Computed values

crystal & space group & system & functional & remark & result \\
\hline
MgPtPdAg & Pmmm, #47 & neutral Pd-on-Mg antisite defect, simulation box of 32 atoms & DFT-r2SCAN & - & density of states within about 0.4 eV of the Fermi level 0.424 states/eV per atom \\
Ti3Pd2Al2 & R-3m, #166 & neutral C in an interstitial position, simulation box of 28 atoms & DFT-r2SCAN & - & density of states within about 0.4 eV of the Fermi level 0.533 states/eV per atom; spin polarisation near the Fermi level 22.79 %; net spin moment of the cell 14.71 μB; largest spin moment on one atom 1.175 μB \\
ZrMoS2Te2 & P3m1, #156 & - & SCAN+rVV10 & - & density of states within about 0.4 eV of the Fermi level 0.382 states/eV per atom \\
D019 Ti3In & - & Si dopant on an In site, 1 out of 6 & DFT-HSE06 & - & density of states within about 0.4 eV of the Fermi level 0.587 states/eV per atom \\
Sc4CuC2Sb & P-6m2 & Pb substituting for Sb, 1 in 4 & optB88-vdW & doubtful: the cells may differ in a second way, such as a distortion that only some of them made, so their differences needn't come from the stated change & density of states within about 0.4 eV of the Fermi level 0.505 states/eV per atom \\
SnSi6CGe6 & P1, #1 & neutral missing Ge atom (site 2 of 6), simulation box of 28 atoms & HISS & - & density of states within about 0.4 eV of the Fermi level 0.097 states/eV per atom \\
Sr3LaMgIn3 & R3m & - & DFT-PBEsol & - & density of states within about 0.4 eV of the Fermi level 0.691 states/eV per atom; energy of mixing from La4MgIn3 and Sr4MgIn3 in the R-3m structure 14.98 meV/atom \\
Ni2CuSb & Fm-3m, #225 & - & DFT-PBEsol & - & density of states within about 0.4 eV of the Fermi level 0.518 states/eV per atom \\
Ta4InC2P & P-6m2 & - & DFT (LDA) & - & density of states within about 0.4 eV of the Fermi level 0.373 states/eV per atom \\
CrMnAs & P4/nmm, #129 & Fe dopant on a Mn site, 1 out of 8 & DFT-HSE06 & - & density of states within about 0.4 eV of the Fermi level 0.084 states/eV per atom; spin polarisation near the Fermi level 17.18 %; net spin moment of the cell 1.002 μB; largest spin moment on one atom 4.432 μB \\
LaPtGaN & P4/nmm, #129 & neutral missing Pt atom, simulation box of 32 atoms & DFT-HSE06 & - & density of states within about 0.4 eV of the Fermi level 0.262 states/eV per atom \\
FePt6Cu & P4/mmm & Zn substituting for Cu, 1 in 4 & SOGGA & - & density of states within about 0.4 eV of the Fermi level 0.862 states/eV per atom; spin polarisation near the Fermi level -8.94 %; net spin moment of the cell 16.32 μB; largest spin moment on one atom 3.190 μB \\
HfTiMoSi6 & P2 & Ag substituting for Ti, 1 in 4 & optPBE-vdW & - & density of states within about 0.4 eV of the Fermi level 0.323 states/eV per atom \\
La2Au4GaGe3 & C222 & Sn substituting for Ge (4-fold site), 1 in 9 & optB88-vdW & - & density of states within about 0.4 eV of the Fermi level 0.367 states/eV per atom \\
Sr2Mg5Si3 & P4mm, #99 & neutral missing Si atom (site 2 of 3), simulation box of 30 atoms & DFT-r2SCAN & - & density of states within about 0.4 eV of the Fermi level 0.245 states/eV per atom \\
MnCu2Ga & P4/mmm & - & optPBE-vdW & - & density of states within about 0.4 eV of the Fermi level 0.474 states/eV per atom; largest spin moment on one atom 2.972 μB \\
RuRh5Al6 & Immm, #71 & Ge dopant on an Al site (next to 6 Rh and 2 Ru), 1 out of 12 & rev-vdW-DF2 & doubtful & density of states within about 0.4 eV of the Fermi level 0.265 states/eV per atom \\
Hf2AgZn2 & P4/mbm & neutral N interstitial, 30-atom cell & r2SCAN+SOC & - & density of states within about 0.4 eV of the Fermi level 0.504 states/eV per atom \\
ZrNbSe2Te2 & P2/m, #10 & - & DFT (LDA) & - & density of states within about 0.4 eV of the Fermi level 0.559 states/eV per atom \\
YAuBi2 & C2/m, #12 & neutral missing Y atom, simulation box of 32 atoms & DFT-PBEsol & - & density of states within about 0.4 eV of the Fermi level 0.488 states/eV per atom \\
LuPdAl & P31m & Ag substituting for Pd (6-fold site), 1 in 9 & DFT-PBEsol & - & density of states within about 0.4 eV of the Fermi level 0.591 states/eV per atom \\
β-W-type Nb3In & - & Ta dopant on an In site, 1 out of 8 & r2SCAN+SOC & - & density of states within about 0.4 eV of the Fermi level 1.117 states/eV per atom \\
ScPd4As2 & P42/mnm & Pb substituting for As, 1 in 8 & DFT-r2SCAN & - & density of states within about 0.4 eV of the Fermi level 0.546 states/eV per atom \\
WTiMo2Se8 & Pmm2 & - & optB86b-vdW & - & density of states within about 0.4 eV of the Fermi level 0.381 states/eV per atom \\
La4RuCu2Au & Pmm2, #25 & - & r2SCAN+SOC & - & density of states within about 0.4 eV of the Fermi level 0.760 states/eV per atom; energy of mixing from La4RuCu3 and La4RuAu3 in the Pmm2 structure 4.403 meV/atom \\
Ca3Au2Ga7 & C2/m, #12 & neutral Ga-on-Au antisite defect, simulation box of 36 atoms & DFT-HSE06 & - & density of states within about 0.4 eV of the Fermi level 0.279 states/eV per atom \\
tantalum digermanide & P3212, #153 & Bi dopant on a Ge site, 1 out of 18 & optB86b-vdW & - & density of states within about 0.4 eV of the Fermi level 0.330 states/eV per atom \\
TaSnS4 & P21/m, #11 & - & MGGAC & - & density of states within about 0.4 eV of the Fermi level 0.257 states/eV per atom \\
HfZr4Ag & P4/mmm, #123 & - & DFT-PBEsol & - & density of states within about 0.4 eV of the Fermi level 1.075 states/eV per atom \\
In5NAs3Sb & R3m, #160 & Se dopant on a Sb site, 1 out of 4 & HSEsol & - & density of states within about 0.4 eV of the Fermi level 0.057 states/eV per atom \\
In3N2As & Cm, #8 & neutral missing As atom (site 1 of 2), simulation box of 36 atoms & DFT-HSE06 & - & density of states within about 0.4 eV of the Fermi level 0.086 states/eV per atom \\
Co3NiAg2Sb8 & Cm, #8 & - & DFT-r2SCAN & - & density of states within about 0.4 eV of the Fermi level 0.490 states/eV per atom \\